Computed values

Crystal	Space group	Case	Method	Absolute Seebeck coefficient S(T = 300 K) at doping level N = 1e+18 cm⁻³ [μV K⁻¹]	Absolute Seebeck coefficient S(T = 300 K) at doping level N = 1e+19 cm⁻³ [μV K⁻¹]	Absolute Seebeck coefficient S(T = 300 K) at doping level N = 1e+20 cm⁻³ [μV K⁻¹]	Absolute Seebeck coefficient S(T = 300 K) at doping level N = 1e+21 cm⁻³ [μV K⁻¹]
K2SnAs2S6	P-3	holes	r²SCAN + spin-orbit coupling	710	512	314	123
monoclinic β-MoO₃	-	conduction electrons	r²SCAN + spin-orbit coupling	-618	-421	-233	-63
CeCs₂Cl₆	P-3m1, trigonal	holes	HSE06 + spin-orbit coupling	733	535	338	150
Ga₂MgSiAs₄	I-42m, tetragonal	holes	HSE06 + spin-orbit coupling	427	250	120	45